At the DFT-PBE level, Sc2AlGaO6 [R3] shows a ScAlO₃–ScGaO₃ mixing energy (R3c endmembers as reference) of 4.136 meV/atom.